Calculated properties

When Nb substituting for V in Mn2V2O7 in C2/m (1 in 6) is calculated with GGA-PBEsol, the net spin moment of the cell is 30 μB and the largest spin moment on one atom is 3.718 μB.